Simulation summary

## HF attack on a Ge(OH)2F-SiH3 cluster representing SiGe with Ge–Si bond rupture in aqueous medium, 3 additional explicit H₂O, etchant at 1 mol L⁻¹, associative reaction path
r2SCAN-D4/SMD//B3LYP-D4 results
remark: this method missed its lab check
ΔG(separated reactants → reactant complex) at 25 °C: 17.3 kJ mol⁻¹
Gibbs activation energy ΔG‡ of TS1 measured from the separate reactants (2 H transfers with formation of the Ge-F bond, 25 °C): 20.8 kJ mol⁻¹
Gibbs free energy change for forming the intermediate adduct from the separated reactants at 25 °C: 11.6 kJ mol⁻¹
G(TS2) − G(separated reactants) for Ge–Si bond breaking with H transfer at 25 °C: 164.2 kJ mol⁻¹
G(product complex) − G(separated reactants) at 25 °C: -4.9 kJ mol⁻¹

## acid hydrolysis of the Al–Sb bond in the AlSb cluster model Al(OH)2(H2O)-SbH2 by aqueous H3O⁺, hydrolytic pathway, 1 M etchant, 3 added explicit waters
PBE0-D3(BJ)/SMD//B3LYP-D4 results
remark: this method missed its lab check; includes the metal's uptake of water; the metal may hold too few waters
ΔG(separated reactants → reactant complex) at 25 °C: -19.5 kJ mol⁻¹
Gibbs energy of the first transition state relative to the separated reactants (Al-Sb breaks, 25 °C): 22.8 kJ/mol
Gibbs energy of the intermediate relative to the separated reactants (with the bond broken and no new group other than water on the metal, 25 °C): 2.4 kJ/mol
G(product complex) − G(separated reactants) at 25 °C: -71.4 kJ mol⁻¹

## acid hydrolysis of the Si–O bond in the SiO2 cluster model Si(OH)3-OSi(OH)3 by aqueous H3O⁺, 3 additional explicit H₂O, etchant at 1 mol L⁻¹, associative reaction path
ωB97M-V/C-PCM//B3LYP-D4 results
remark: this method missed its lab check; probably too high, as the hydronium must stay beside the bond
ΔG(separated reactants → reactant complex) at 25 °C: 24.4 kJ mol⁻¹
free energy of TS1 (Si–O formation with H transfer) relative to the isolated reactants at 25 °C: 84.6 kJ mol⁻¹
Gibbs free energy change for forming the intermediate adduct from the separated reactants at 25 °C: 78.5 kJ mol⁻¹
G(TS2) − G(separated reactants) for Si–O bond breaking with H transfer at 25 °C: 87.2 kJ mol⁻¹
G(product complex) − G(separated reactants) at 25 °C: 50.5 kJ mol⁻¹

## the aqueous cleavage of the Ge-O bond of Ge(OH)3-OGe(OH)3 (a cluster model of GeO2) by H2O2 (keeping its O-O bond), 3 further explicit waters, etchant at 1 mol/L, associative path
ωB97M-V/SMD//B3LYP-D4 results
remark: this method missed its lab check
ΔG(separated reactants → reactant complex) at 25 °C: 11.2 kJ mol⁻¹
relative Gibbs energy of intermediate 1 (adduct, 25 °C, separated reactants = 0): 47.1 kJ mol⁻¹
Gibbs free energy of the second intermediate (adduct) relative to the separated reactants at 25 °C: 43.8 kJ mol⁻¹
ΔG(TS3, Ge–O cleavage) vs. separated reactants at 25 °C: 43.9 kJ mol⁻¹
G(product complex) − G(separated reactants) at 25 °C: 35.1 kJ mol⁻¹

## ring opening of Si(OH)2O(SiH2O)2 (a cluster model for strained SiO2) by H3PO4 in water at the Si–O bond of Si(OH)2-O, 3 additional explicit H₂O, etchant at 1 mol L⁻¹, associative reaction path
LC-ωPBE-D3(BJ)/SMD//B3LYP-D4 results
remark: this method missed its lab check
ΔG(separated reactants → reactant complex) at 25 °C: 19.8 kJ mol⁻¹
first transition-state free energy referenced to the reactants at infinite separation (silicon–oxygen bond formation, 25 °C): 69.0 kJ mol⁻¹
relative Gibbs energy of intermediate 1 (adduct, 25 °C, separated reactants = 0): 49.5 kJ mol⁻¹
Gibbs free energy of the second transition state (H transfer) relative to the separated reactants at 25 °C: 54.0 kJ mol⁻¹
Gibbs free energy of the second intermediate (adduct) relative to the separated reactants at 25 °C: 49.4 kJ mol⁻¹
ΔG(separated reactants → TS3, 25 °C) for Si–O cleavage coupled with 2 H transfers: 73.6 kJ mol⁻¹

## peracetic acid oxidation of the Si–H bond of the Si model cluster Si(SiH3)(OH)2–H in aqueous solution, extra explicit H2O: 3, etchant: 1 mol/L, reaction type: multistep oxidation
LC-ωPBE-D3(BJ)/SMD//B3LYP-D4 results
remark: this method missed its lab check
ΔG(separated reactants → reactant complex) at 25 °C: 15.0 kJ mol⁻¹
Gibbs activation energy ΔG‡ of TS1 measured from the separate reactants (3 H transfers with formation of the Si-O bond, 25 °C): 71.1 kJ mol⁻¹
relative Gibbs energy of intermediate 1 (adduct, 25 °C, separated reactants = 0): 58.2 kJ mol⁻¹
Gibbs free energy of the second intermediate (adduct) relative to the separated reactants at 25 °C: 41.2 kJ mol⁻¹
Gibbs energy of the third transition state relative to the separated reactants (H-O forms, Si-H breaks, O-O breaks and 3 H transfers, 25 °C): 120.2 kJ/mol
G(product complex) − G(separated reactants) at 25 °C: -439.6 kJ mol⁻¹

## aqueous cleavage of the Si-O bond of Si(CH3)3-OSi(OH)3 (a cluster model of a silylated oxide or low-k film) by HF with H3O⁺, microsolvated by 3 additional H2O, c(preassociated etchant) = 1 mol/L, direct path without an adduct
PBE0-D3(BJ)/SMD//B3LYP-D4 results
remark: this method missed its lab check
ΔG(separated reactants → reactant complex) at 25 °C: 18.3 kJ mol⁻¹
transition-state free energy at 25 °C for silicon–fluorine bond formation, silicon–oxygen bond cleavage and 3 hydrogen transfers, referenced to infinitely separated reactants: 99.9 kJ mol⁻¹
G(product complex) − G(separated reactants) at 25 °C: 11.2 kJ mol⁻¹

## attack of F⁻(aq) that cleaves the Sn–O linkage in Sn(OH)3–OSi(OH)3 (a molecular model of tin silicate), 3 extra explicit H2O, [etchant] = 1 M, incoming ligand coordinates to the metal first
ωB97M-V/C-PCM//B3LYP-D4 results
remark: this method missed its lab check; includes the metal's uptake of water; the metal may hold too few waters; forms with a further bridge, which can be much lower, were left out
ΔG(separated reactants → reactant complex) at 25 °C: -40.5 kJ mol⁻¹
first transition-state free energy referenced to the reactants at infinite separation (tin–fluorine bond formation, 25 °C): -28.0 kJ mol⁻¹
G_rel of the 1st intermediate (intact bond, new metal-bound group other than H2O, T = 25 °C, referenced to separated reactants): -86.6 kJ mol⁻¹
ΔG‡ of TS2 (2 H transfers) measured from the separated reactants at 25 °C: -54.1 kJ mol⁻¹
G_rel of intermediate 2 after coordination of a new non-water ligand to the metal and before bond cleavage (25 °C, reference: separated reactants): -72.7 kJ mol⁻¹
ΔG(TS3, Sn–O cleavage) vs. separated reactants at 25 °C: -55.7 kJ mol⁻¹

## aqueous cleavage of the Si-O bond of Si-OH at a corner of the cage Si4O6, whose other corners bear H (a cluster model of SiO2) by HF with H3O⁺, 3 extra explicit H2O, [preassociated etchant] = 1 M, associative mechanism
LC-ωPBE-D3(BJ)/SMD//B3LYP-D4 results
remark: this method missed its lab check
ΔG(separated reactants → reactant complex) at 25 °C: 34.0 kJ mol⁻¹
first transition-state free energy referenced to the reactants at infinite separation (silicon–fluorine bond formation, 25 °C): 52.2 kJ mol⁻¹
relative Gibbs energy of intermediate 1 (adduct, 25 °C, separated reactants = 0): 43.7 kJ mol⁻¹
Gibbs free energy of the second intermediate (adduct) relative to the separated reactants at 25 °C: 29.2 kJ mol⁻¹
ΔG(TS3, Si–O cleavage) vs. separated reactants at 25 °C: 41.4 kJ mol⁻¹
G(product complex) − G(separated reactants) at 25 °C: 29.0 kJ mol⁻¹

## aqueous oxidation of the Si-H bond of Si(SiH3)(PH2)(OH)-H (a cluster model of silicon with phosphorus) by HO2⁻, extra explicit H2O: 3, etchant: 1 mol/L, reaction type: multistep oxidation
DLPNO-CCSD(T)/CBS//B3LYP-D4 plus ωB97M-V/SMD solvation results
remark: this method missed its lab check
ΔG(separated reactants → reactant complex) at 25 °C: -10.7 kJ mol⁻¹
first transition-state free energy referenced to the reactants at infinite separation (silicon–oxygen bond formation, 25 °C): 17.7 kJ mol⁻¹
Gibbs free energy change for forming the intermediate adduct from the separated reactants at 25 °C: -4.9 kJ mol⁻¹
ΔG(TS2) vs. separated reactants (O–H formation, Si–H and O–O scission, H transfer, 25 °C): 35.4 kJ mol⁻¹
G(product complex) − G(separated reactants) at 25 °C: -467.9 kJ mol⁻¹

## aqueous cleavage of the Al-O bond of [Al(OH)3-OSi(OH)3]⁻ (a cluster model of a silicate of Al) by H2O2 (keeping its O-O bond), 3 extra explicit H2O, [etchant] = 1 M, incoming ligand coordinates to the metal first
LC-ωPBE-D3(BJ)/SMD//B3LYP-D4 results
remark: this method missed its lab check; includes the metal's uptake of water; the metal may hold too few waters; forms with a further bridge, which can be much lower, were left out
ΔG(separated reactants → reactant complex) at 25 °C: -0.4 kJ mol⁻¹
Gibbs activation energy ΔG‡ of TS1 measured from the separate reactants (3 H transfers with formation of the Al-O bond, 25 °C): 71.8 kJ mol⁻¹
G_rel of the 1st intermediate (intact bond, new metal-bound group other than H2O, T = 25 °C, referenced to separated reactants): 13.3 kJ mol⁻¹
ΔG‡ of TS2 (2 H transfers) measured from the separated reactants at 25 °C: 70.9 kJ mol⁻¹
G_rel of intermediate 2 after coordination of a new non-water ligand to the metal and before bond cleavage (25 °C, reference: separated reactants): 56.8 kJ mol⁻¹
G(product complex) − G(separated reactants) at 25 °C: 31.6 kJ mol⁻¹

## the aqueous cleavage of the Si-Si bond of SiF2-Si on an edge of a ten-atom cage cut from silicon and capped with H, as on a (100) face (a cluster model of silicon) by HF, 3 further explicit waters, etchant at 1 mol/L, associative path
PBE0-D3(BJ)/SMD//B3LYP-D4 results
remark: this method missed its lab check
ΔG(separated reactants → reactant complex) at 25 °C: 31.9 kJ mol⁻¹
Gibbs free energy change for forming the intermediate adduct from the separated reactants at 25 °C: 26.3 kJ mol⁻¹
free energy of the second transition state (Si–Si bond breaking, 2 hydrogen transfers) with respect to the isolated reactants at 25 °C: 66.5 kJ mol⁻¹
G(product complex) − G(separated reactants) at 25 °C: -47.5 kJ mol⁻¹

## the aqueous cleavage of the Si-Si bond of Si(SiH3)F2-SiH3 (a cluster model of silicon) by HF, no further explicit waters, etchant at 1 mol/L, direct path with no adduct
ωB97M-V/C-PCM//B3LYP-D4 results
remark: this method missed its lab check
ΔG(separated reactants → reactant complex) at 25 °C: 21.6 kJ mol⁻¹
Gibbs energy of the transition state relative to the separated reactants (Si-F forms, Si-Si breaks and H transfer, 25 °C): 166.2 kJ/mol
G(product complex) − G(separated reactants) at 25 °C: -131.5 kJ mol⁻¹

## HF-induced Si–N bond scission at the Si(NH2)2-NH unit of the silicon nitride model ring Si(NH2)2NH(SiH2NH) in water, 3 additional explicit H₂O, etchant at 1 mol L⁻¹, associative reaction path
ωB97M-V/C-PCM//B3LYP-D4 results
remark: this method missed its lab check
ΔG(separated reactants → reactant complex) at 25 °C: 20.3 kJ mol⁻¹
first transition-state free energy referenced to the reactants at infinite separation (silicon–fluorine bond formation, 25 °C): 21.0 kJ mol⁻¹
relative Gibbs energy of intermediate 1 (adduct, 25 °C, separated reactants = 0): -35.9 kJ mol⁻¹
Gibbs free energy of the second transition state (H transfer) relative to the separated reactants at 25 °C: -20.0 kJ mol⁻¹
Gibbs free energy of the second intermediate (adduct) relative to the separated reactants at 25 °C: -22.8 kJ mol⁻¹
Gibbs free energy of TS3 (Si-N bond cleavage and H transfer) relative to the separated reactants at 25 °C: -22.8 kJ mol⁻¹

## ethylenediamine-mediated aqueous-phase reaction of H2O with the silicon cluster model Si(OH)3-SiH3 that breaks the Si–Si bond, 3 additional explicit H₂O, etchant at 1 mol L⁻¹, associative reaction path
PBE0-D3(BJ)/SMD//B3LYP-D4 results
remark: this method missed its lab check
ΔG(separated reactants → reactant complex) at 25 °C: -11.4 kJ mol⁻¹
Gibbs activation energy ΔG‡ of TS1 measured from the separate reactants (2 H transfers with formation of the Si-O bond, 25 °C): 46.2 kJ mol⁻¹
relative Gibbs energy of intermediate 1 (adduct, 25 °C, separated reactants = 0): 34.5 kJ mol⁻¹
G_rel of the second TS (Si–Si bond rupture, 25 °C, zero at the isolated reactants): 38.5 kJ mol⁻¹
ΔG(separated reactants → Int2) at 25 °C, with the bond cleaved and a new substituent on the central atom: -6.0 kJ mol⁻¹
ΔG(INT3) vs. separated reactants (bond broken, new group on the center, 25 °C): -2.9 kJ mol⁻¹

## aqueous cleavage of the Si-O bond of C6H18O3Si3 (SMILES C[Si]1(C)O[Si](C)(C)[O:2][Si:1](C)(C)O1, between its mapped atoms) by water, 3 additional explicit water molecules, pure water, direct pathway without an adduct
PBE0-D3(BJ)/SMD//B3LYP-D4 results
remark: this method missed its lab check
ΔG(separated reactants → reactant complex) at 25 °C: 21.5 kJ mol⁻¹
Gibbs free energy of the transition state (Si–O formation, Si–O cleavage and 4 H transfers) relative to the separated reactants at 25 °C: 140.0 kJ mol⁻¹
G(product complex) − G(separated reactants) at 25 °C: 17.2 kJ mol⁻¹

## Si-Si dimer bond cleavage by aqueous OH⁻ at SiH-Si in the H-terminated nine-atom Si(100) cage cluster model of silicon, 3 additional explicit H₂O, etchant at 1 mol L⁻¹, associative reaction path
ωB97M-V/C-PCM//B3LYP-D4 results
remark: this method missed its lab check
ΔG(separated reactants → reactant complex) at 25 °C: 39.9 kJ mol⁻¹
first transition-state free energy referenced to the reactants at infinite separation (silicon–oxygen bond formation, 25 °C): 42.8 kJ mol⁻¹
relative Gibbs energy of intermediate 1 (adduct, 25 °C, separated reactants = 0): 22.8 kJ mol⁻¹
G_rel of the second TS (Si–Si bond rupture, 25 °C, zero at the isolated reactants): 40.9 kJ mol⁻¹
ΔG(separated reactants → Int2) at 25 °C, with the bond cleaved and a new substituent on the central atom: -3.0 kJ mol⁻¹
Gibbs energy ΔG of transition state 3 (hydrogen transfer step) with respect to infinitely separated reactants at 25 °C: 11.9 kJ mol⁻¹

## aqueous SiH(SiH3)2–Cl + H3O⁺ acid hydrolysis reaction (Si–Cl cleavage, cluster model of Si following a halogen etch), 3 additional explicit water molecules, 1 M etchant, direct pathway without adduct formation
LC-ωPBE-D3(BJ)/SMD//B3LYP-D4 results
remark: this method missed its lab check; probably too high, as the hydronium must stay beside the bond
ΔG(separated reactants → reactant complex) at 25 °C: 34.4 kJ mol⁻¹
G(TS) − G(separated reactants) at 25 °C for forming Si-O and breaking Si-Cl: 109.1 kJ mol⁻¹
G(product complex) − G(separated reactants) at 25 °C: 62.4 kJ mol⁻¹

## aqueous oxidation of the Si-Si bond of SiH2(OH)-Si(SiH3)2GeH3 (a cluster model of SiGe) by peracetic acid, extra explicit H2O: 3, etchant: 1 mol/L, reaction type: multistep oxidation
LC-ωPBE-D3(BJ)/SMD//B3LYP-D4 results
remark: this method missed its lab check
ΔG(separated reactants → reactant complex) at 25 °C: 20.3 kJ mol⁻¹
free energy of TS1 (Si–O formation with H transfer) relative to the isolated reactants at 25 °C: 83.4 kJ mol⁻¹
Gibbs free energy change for forming the intermediate adduct from the separated reactants at 25 °C: 75.8 kJ mol⁻¹
free energy of the second transition state (formation of the Si-O bond with cleavage of the Si-Si and O-O bonds) with respect to the isolated reactants at 25 °C: 96.6 kJ mol⁻¹
G(product complex) − G(separated reactants) at 25 °C: -478.7 kJ mol⁻¹

## aqueous cleavage of the Hf-O bond of Hf(OH)3-OZr(OH)3 (a cluster model of doped or mixed HfO2) by water, 3 extra explicit H2O, pure water, hydrolysis reaction
ωB97M-V/SMD//B3LYP-D4 results
remark: this method missed its lab check; includes the metal's uptake of water; the metal may hold too few waters; forms with a further bridge, which can be much lower, were left out
ΔG(separated reactants → reactant complex) at 25 °C: -80.1 kJ mol⁻¹
ΔG‡ (Hf–O cleavage, 25 °C, vs. separated reactants): -20.3 kJ mol⁻¹
G(product complex) − G(separated reactants) at 25 °C: -25.6 kJ mol⁻¹

## aqueous cleavage of the Ge-H bond of GeH(GeH3)2-H (a cluster model of germanium) by F⁻ with NH4⁺, microsolvated by 3 additional H2O, c(preassociated etchant) = 1 mol/L, direct path without an adduct
LC-ωPBE-D3(BJ)/SMD//B3LYP-D4 results
remark: this method missed its lab check
ΔG(separated reactants → reactant complex) at 25 °C: 23.8 kJ mol⁻¹
free energy barrier measured from the isolated reactants at 25 °C for forming Ge–F and breaking Ge–H with H transfer: 152.0 kJ mol⁻¹
G(product complex) − G(separated reactants) at 25 °C: 50.4 kJ mol⁻¹

## aqueous-phase B–O bond scission by H2O in the B(OH)2–OSi(OH)3 cluster model of borosilicate glass, in neat water with 3 additional explicit waters, associative route
r2SCAN-D4/SMD//B3LYP-D4 results
remark: this method missed its lab check
ΔG(separated reactants → reactant complex) at 25 °C: 2.4 kJ mol⁻¹
first transition-state free energy referenced to the reactants at infinite separation (boron–oxygen bond formation, 25 °C): 34.1 kJ mol⁻¹
relative Gibbs energy of intermediate 1 (adduct, 25 °C, separated reactants = 0): 25.2 kJ mol⁻¹
Gibbs free energy of the second transition state (H transfer) relative to the separated reactants at 25 °C: 32.3 kJ mol⁻¹
Gibbs free energy of the second intermediate (adduct) relative to the separated reactants at 25 °C: 30.9 kJ mol⁻¹
Gibbs free energy of TS3 (B-O bond cleavage and H transfer) relative to the separated reactants at 25 °C: 41.6 kJ mol⁻¹

## Si-N bond breaking by HF + H3O⁺ (aqueous, SiO_xN_y cluster model Si(OSiH3)2(NH2)-NHSiH3), 3 extra explicit H2O, [preassociated etchant] = 1 M, associative mechanism
ωB97M-V/C-PCM//B3LYP-D4 results
remark: this method missed its lab check
ΔG(separated reactants → reactant complex) at 25 °C: -23.0 kJ mol⁻¹
Gibbs activation energy ΔG‡ of TS1 measured from the separate reactants (2 H transfers with formation of the Si-F bond, 25 °C): -2.1 kJ mol⁻¹
relative Gibbs energy of intermediate 1 (adduct, 25 °C, separated reactants = 0): -46.5 kJ mol⁻¹
Gibbs free energy of the second transition state (H transfer) relative to the separated reactants at 25 °C: -29.9 kJ mol⁻¹
Gibbs free energy of the second intermediate (adduct) relative to the separated reactants at 25 °C: -66.7 kJ mol⁻¹
G_rel of the 3rd TS (Si-O bond-forming step, T = 25 °C, zero at separated reactants): -49.0 kJ mol⁻¹

## HF attack on a Si(OH)2F-OSiH3 cluster representing SiO2 with Si–O bond rupture in aqueous medium, no further explicit waters, etchant at 1 mol/L, associative path
ωB97M-V/C-PCM//B3LYP-D4 results
remark: this method missed its lab check
ΔG(separated reactants → reactant complex) at 25 °C: 10.7 kJ mol⁻¹
free energy of TS1 (Si–F formation with H transfer) relative to the isolated reactants at 25 °C: 96.9 kJ mol⁻¹
relative Gibbs energy of intermediate 1 (adduct, 25 °C, separated reactants = 0): 7.6 kJ mol⁻¹
Gibbs free energy of the second transition state (H transfer) relative to the separated reactants at 25 °C: 97.3 kJ mol⁻¹
Gibbs free energy of the second intermediate (adduct) relative to the separated reactants at 25 °C: 24.6 kJ mol⁻¹
G(product complex) − G(separated reactants) at 25 °C: 1.2 kJ mol⁻¹

## aqueous oxidation of the Si-Si bond of Si(OH)-Si across the dimer of a nine-atom cage cut from Si(100) and capped with H (a cluster model of silicon) by H2O2, extra explicit H2O: 3, etchant: 1 mol/L, reaction type: multistep oxidation
PBE0-D3(BJ)/SMD//B3LYP-D4 results
remark: this method missed its lab check
ΔG(separated reactants → reactant complex) at 25 °C: 18.4 kJ mol⁻¹
Gibbs free energy change for forming the intermediate adduct from the separated reactants at 25 °C: 72.6 kJ mol⁻¹
G_rel of TS2 (Si–O formation, Si–Si and O–O scission, 2 × H transfer, 25 °C, zero at isolated reactants): 78.4 kJ mol⁻¹
G(product complex) − G(separated reactants) at 25 °C: -467.9 kJ mol⁻¹

## the aqueous cleavage of the Si-N bond of Si(NHSiH3)2(OH)-NHSiH3 (a cluster model of silicon nitride) by NH3, 3 further explicit waters, etchant at 1 mol/L, associative path
ωB97M-V/SMD//B3LYP-D4 results
remark: this method missed its lab check
ΔG(separated reactants → reactant complex) at 25 °C: 24.9 kJ mol⁻¹
first transition-state free energy referenced to the reactants at infinite separation (silicon–nitrogen bond formation, 25 °C): 89.4 kJ mol⁻¹
Gibbs free energy change for forming the intermediate adduct from the separated reactants at 25 °C: 82.2 kJ mol⁻¹
G(product complex) − G(separated reactants) at 25 °C: 27.5 kJ mol⁻¹

## Ge–O bond cleavage in GeF3-OGe(OH)3 (a cluster model of GeO2) by HF2⁻ in aqueous solution, 3 additional explicit H₂O, etchant at 1 mol L⁻¹, associative reaction path
ωB97M-V/SMD//B3LYP-D4 results
remark: this method missed its lab check
ΔG(separated reactants → reactant complex) at 25 °C: 18.9 kJ mol⁻¹
relative Gibbs energy of intermediate 1 (adduct, 25 °C, separated reactants = 0): -57.9 kJ mol⁻¹
Gibbs free energy of TS2 (Ge–O bond formation) relative to the separated reactants at 25 °C: -50.7 kJ mol⁻¹
Gibbs free energy of the second intermediate (adduct) relative to the separated reactants at 25 °C: -82.2 kJ mol⁻¹
ΔG(separated reactants → TS3, 25 °C) for Ge–O cleavage coupled with 3 H transfers: -46.1 kJ mol⁻¹
G(product complex) − G(separated reactants) at 25 °C: -102.5 kJ mol⁻¹

## the aqueous cleavage of the Si-O bond of Si(OH)3-OSiH3 (a cluster model of SiO2) by acetic acid, 3 further explicit waters, etchant at 1 mol/L, associative path
ωB97M-V/C-PCM//B3LYP-D4 results
remark: this method missed its lab check
ΔG(separated reactants → reactant complex) at 25 °C: 16.9 kJ mol⁻¹
first transition-state free energy referenced to the reactants at infinite separation (silicon–oxygen bond formation, 25 °C): 88.0 kJ mol⁻¹
Gibbs free energy change for forming the intermediate adduct from the separated reactants at 25 °C: 80.2 kJ mol⁻¹
G(product complex) − G(separated reactants) at 25 °C: 53.1 kJ mol⁻¹

## the aqueous cleavage of the Si-Ge bond of SiH2(GeH3)-GeH3 (a cluster model of SiGe) by water (helped by ethylenediamine), 3 further explicit waters, etchant at 1 mol/L, associative path
r2SCAN-D4/SMD//B3LYP-D4 results
remark: this method missed its lab check
ΔG(separated reactants → reactant complex) at 25 °C: 25.2 kJ mol⁻¹
first transition-state free energy referenced to the reactants at infinite separation (silicon–oxygen bond formation, 25 °C): 66.2 kJ mol⁻¹
relative Gibbs energy of intermediate 1 (adduct, 25 °C, separated reactants = 0): 45.4 kJ mol⁻¹
ΔG(separated reactants → Int2) at 25 °C, with the bond cleaved and a new substituent on the central atom: 30.7 kJ mol⁻¹
Gibbs energy ΔG of transition state 3 (hydrogen transfer step) with respect to infinitely separated reactants at 25 °C: 35.5 kJ mol⁻¹
G(product complex) − G(separated reactants) at 25 °C: -31.0 kJ mol⁻¹

## Si–Sn bond cleavage in SiH2(OH)-SnH3 (a cluster model of SiGeSn) by HF2⁻ in aqueous solution, 3 additional explicit water molecules, 1 M etchant, direct pathway without adduct formation
r2SCAN-D4/SMD//B3LYP-D4 results
remark: this method missed its lab check
ΔG(separated reactants → reactant complex) at 25 °C: 14.7 kJ mol⁻¹
Gibbs energy of the first transition state relative to the separated reactants (Si-F forms, Si-Sn breaks and 2 H transfers, 25 °C): 46.6 kJ/mol
Gibbs energy of the first intermediate relative to the separated reactants (with the bond broken and a new group on the center, 25 °C): -20.3 kJ/mol
free energy of the second transition state (Si–F bond formation and hydrogen transfer) with respect to the isolated reactants at 25 °C: -4.5 kJ mol⁻¹
ΔG(separated reactants → Int2) at 25 °C, with the bond cleaved and a new substituent on the central atom: -16.7 kJ mol⁻¹
ΔG(INT3) vs. separated reactants (bond broken, new group on the center, 25 °C): -23.7 kJ mol⁻¹

## In–P bond cleavage in In(OH)2(H2O)-PH2 (a cluster model of InP) by HF2⁻ in aqueous solution, 3 extra explicit H2O, [etchant] = 1 M, incoming ligand coordinates to the metal first
ωB97M-V/C-PCM//B3LYP-D4 results
remark: this method missed its lab check; includes the metal's uptake of water; the metal may hold too few waters
ΔG(separated reactants → reactant complex) at 25 °C: -25.1 kJ mol⁻¹
first transition-state free energy referenced to the reactants at infinite separation (indium–fluorine bond formation, 25 °C): -4.8 kJ mol⁻¹
G_rel of the 1st intermediate (intact bond, new metal-bound group other than H2O, T = 25 °C, referenced to separated reactants): -42.1 kJ mol⁻¹
Gibbs free energy of the second transition state (H transfer) relative to the separated reactants at 25 °C: 37.9 kJ mol⁻¹
G_rel of intermediate 2 after coordination of a new non-water ligand to the metal and before bond cleavage (25 °C, reference: separated reactants): -9.1 kJ mol⁻¹
ΔG(TS3, In–P cleavage) vs. separated reactants at 25 °C: -1.3 kJ mol⁻¹

## Si–Si bond oxidation by H2O2 in water (SiH2(OH)-Si(SiH3)(GeH3)2 cluster model of SiGe), extra explicit H2O: 3, etchant: 1 mol/L, reaction type: multistep oxidation
ωB97M-V/SMD//B3LYP-D4 results
remark: this method missed its lab check
ΔG(separated reactants → reactant complex) at 25 °C: 25.4 kJ mol⁻¹
relative Gibbs energy of intermediate 1 (adduct, 25 °C, separated reactants = 0): 76.4 kJ mol⁻¹
Gibbs free energy of the second intermediate (adduct) relative to the separated reactants at 25 °C: 37.9 kJ mol⁻¹
Gibbs energy of the third transition state relative to the separated reactants (Si-O forms, Si-Si breaks, O-O breaks and H transfer, 25 °C): 89.5 kJ/mol
G(product complex) − G(separated reactants) at 25 °C: -480.1 kJ mol⁻¹